r²SCAN predicts that Ga$_2$Te$_3$ (gallium telluride) in Cc, No. 9 has a bulk modulus of 26 GPa.